Simulation summary

According to rev-vdW-DF2, Al(acac)I adsorbed on Al/Co-terminated CoAl(110) (acac: acetylacetonate) (remark: a pose with a barely broken bond is lower; some starts fell apart, so it may be short-lived) has a shortest bond from adsorbate Al to surface Co of 2.27 Å, a shortest bond from adsorbate I to surface Co of 2.70 Å, a longest C-C bond length within the adsorbate of 1.49 Å, a Al-O bond length within the adsorbate of 1.84 Å, a C-O bond length within the adsorbate of 1.30 Å and a Al-I bond length within the adsorbate of 2.73 Å.
According to rev-vdW-DF2, AlH3(N(CH3)3)/Co(0001) has a shortest bond from adsorbate Al to surface Co of 2.30 Å, a shortest bond from adsorbate H to surface Co of 1.60 Å, a Al-N bond length within the adsorbate of 2.00 Å, a C-N bond length within the adsorbate of 1.49 Å and a longest Al-H bond length within the adsorbate of 1.83 Å.